DFT results

- gaseous Al(CH3CH(CH2)CH3)2I, 10 Pa diluted in 100 Pa N$_{2}$: unimolecular rate theory on PBE0-D3(BJ) (remark: the same calculation in ωB97M-V missed its lab check on main-group rates) log10 of the total one-step unimolecular decomposition rate in s⁻¹ (100 °C) -1.8, log10 of the total one-step unimolecular decomposition rate in s⁻¹ (200 °C) 1.3, log10 of the total one-step unimolecular decomposition rate in s⁻¹ (300 °C) 3.4, log10 of the total one-step unimolecular decomposition rate in s⁻¹ (400 °C) 4.9, temperature at which the total one-step unimolecular decomposition rate reaches 0.01 s⁻¹ 95 °C
- gaseous Al(N(CH3)2)2Cp, 10 Pa in 100 Pa of N2: unimolecular rate theory on CCSD(T)//PBE0-D3(BJ) (remark: the same calculation in ωB97M-V missed its lab check on main-group rates) log10 of the total one-step unimolecular decomposition rate in s⁻¹ (100 °C) -12.0, log10 of the total one-step unimolecular decomposition rate in s⁻¹ (200 °C) -6.7, log10 of the total one-step unimolecular decomposition rate in s⁻¹ (300 °C) -3.2, log10 of the total one-step unimolecular decomposition rate in s⁻¹ (400 °C) -0.7, temperature at which the total one-step unimolecular decomposition rate reaches 0.01 s⁻¹ 345 °C
- gaseous PtO2, 10 Pa in 100 Pa of N2: unimolecular rate theory on PBE0-D3(BJ) (remark: the same calculation in ωB97M-V missed its lab check on main-group rates) log10 of the total one-step unimolecular decomposition rate in s⁻¹ (100 °C) -39.3, log10 of the total one-step unimolecular decomposition rate in s⁻¹ (200 °C) -28.8, log10 of the total one-step unimolecular decomposition rate in s⁻¹ (300 °C) -22.0, log10 of the total one-step unimolecular decomposition rate in s⁻¹ (400 °C) -17.3
- gaseous SiCl3OH, 10 Pa diluted in 100 Pa N$_{2}$: unimolecular rate theory on r2SCAN-D4//PBE0-D3(BJ) (remark: the same calculation in ωB97M-V missed its lab check on main-group rates) log10 of the total one-step unimolecular decomposition rate in s⁻¹ (100 °C) -22.3, log10 of the total one-step unimolecular decomposition rate in s⁻¹ (200 °C) -14.2, log10 of the total one-step unimolecular decomposition rate in s⁻¹ (300 °C) -9.3, log10 of the total one-step unimolecular decomposition rate in s⁻¹ (400 °C) -6.0, temperature at which the total one-step unimolecular decomposition rate reaches 0.01 s⁻¹ 585 °C
- gaseous Al(N(CH3)2)2I, 10 Pa in 100 Pa of N2: unimolecular rate theory on ωB97M-V//PBE0-D3(BJ) (remark: this method missed its lab check on main-group rates) log10 of the total one-step unimolecular decomposition rate in s⁻¹ (100 °C) -11.1, log10 of the total one-step unimolecular decomposition rate in s⁻¹ (200 °C) -5.9, log10 of the total one-step unimolecular decomposition rate in s⁻¹ (300 °C) -2.5, log10 of the total one-step unimolecular decomposition rate in s⁻¹ (400 °C) -0.1, temperature at which the total one-step unimolecular decomposition rate reaches 0.01 s⁻¹ 320 °C
- gaseous Al(C2H5)2(MeCp), 10 Pa diluted in 100 Pa N$_{2}$: unimolecular rate theory on ωB97M-V//PBE0-D3(BJ) (remark: this method missed its lab check on main-group rates) log10 of the total one-step unimolecular decomposition rate in s⁻¹ (100 °C) -10.3, log10 of the total one-step unimolecular decomposition rate in s⁻¹ (200 °C) -5.4, log10 of the total one-step unimolecular decomposition rate in s⁻¹ (300 °C) -2.2, log10 of the total one-step unimolecular decomposition rate in s⁻¹ (400 °C) 0.1, temperature at which the total one-step unimolecular decomposition rate reaches 0.01 s⁻¹ 305 °C
- gaseous SiCl3N(C(CH3)(NCH(CH3)2))(CH(CH3)2), 10 Pa diluted in 100 Pa N$_{2}$: unimolecular rate theory on ωB97M(2)//PBE0-D3(BJ) (remark: the same calculation in ωB97M-V missed its lab check on main-group rates; faster routes may be missing) log10 of the total one-step unimolecular decomposition rate in s⁻¹ (100 °C) -19.3, log10 of the total one-step unimolecular decomposition rate in s⁻¹ (200 °C) -12.4, log10 of the total one-step unimolecular decomposition rate in s⁻¹ (300 °C) -7.9, log10 of the total one-step unimolecular decomposition rate in s⁻¹ (400 °C) -4.7, temperature at which the total one-step unimolecular decomposition rate reaches 0.01 s⁻¹ 500 °C
- gaseous AlHBr2, 10 Pa diluted in 100 Pa N$_{2}$: unimolecular rate theory on ωB97M(2)//PBE0-D3(BJ) (remark: the same calculation in ωB97M-V missed its lab check on main-group rates) log10 of the total one-step unimolecular decomposition rate in s⁻¹ (100 °C) -26.3, log10 of the total one-step unimolecular decomposition rate in s⁻¹ (200 °C) -18.3, log10 of the total one-step unimolecular decomposition rate in s⁻¹ (300 °C) -13.1, log10 of the total one-step unimolecular decomposition rate in s⁻¹ (400 °C) -9.6
- gaseous Al(N(CH3)2)2Br, 10 Pa in 100 Pa of N2: unimolecular rate theory on r2SCAN-D4//PBE0-D3(BJ) (remark: the same calculation in ωB97M-V missed its lab check on main-group rates) log10 of the total one-step unimolecular decomposition rate in s⁻¹ (100 °C) -8.9, log10 of the total one-step unimolecular decomposition rate in s⁻¹ (200 °C) -4.1, log10 of the total one-step unimolecular decomposition rate in s⁻¹ (300 °C) -1.0, log10 of the total one-step unimolecular decomposition rate in s⁻¹ (400 °C) 1.2, temperature at which the total one-step unimolecular decomposition rate reaches 0.01 s⁻¹ 265 °C
- gaseous NCCHO, 10 Pa diluted in 100 Pa N$_{2}$: unimolecular rate theory on PBE0-D3(BJ) (remark: the same calculation in ωB97M-V missed its lab check on main-group rates; faster routes may be missing) log10 of the total one-step unimolecular decomposition rate in s⁻¹ (100 °C) -25.1, log10 of the total one-step unimolecular decomposition rate in s⁻¹ (200 °C) -17.2, log10 of the total one-step unimolecular decomposition rate in s⁻¹ (300 °C) -12.0, log10 of the total one-step unimolecular decomposition rate in s⁻¹ (400 °C) -8.4, temperature at which the total one-step unimolecular decomposition rate reaches 0.01 s⁻¹ 725 °C
- gaseous SiH3Br, 10 Pa diluted in 100 Pa N$_{2}$: unimolecular rate theory on ωB97M(2)//PBE0-D3(BJ) (remark: the same calculation in ωB97M-V missed its lab check on main-group rates) log10 of the total one-step unimolecular decomposition rate in s⁻¹ (100 °C) -24.3, log10 of the total one-step unimolecular decomposition rate in s⁻¹ (200 °C) -16.5, log10 of the total one-step unimolecular decomposition rate in s⁻¹ (300 °C) -11.5, log10 of the total one-step unimolecular decomposition rate in s⁻¹ (400 °C) -8.0, temperature at which the total one-step unimolecular decomposition rate reaches 0.01 s⁻¹ 705 °C
- gaseous Co(iPr-amd)2, 10 Pa in 100 Pa of N2, iPr-amd: N,N'-diisopropylacetamidinate: unimolecular rate theory on ωB97M-V//PBE0-D3(BJ) (remark: this method missed its lab check on main-group rates) log10 of the total one-step unimolecular decomposition rate in s⁻¹ (100 °C) -12.8, log10 of the total one-step unimolecular decomposition rate in s⁻¹ (200 °C) -5.5, log10 of the total one-step unimolecular decomposition rate in s⁻¹ (300 °C) -2.3, log10 of the total one-step unimolecular decomposition rate in s⁻¹ (400 °C) 0.0, temperature at which the total one-step unimolecular decomposition rate reaches 0.01 s⁻¹ 310 °C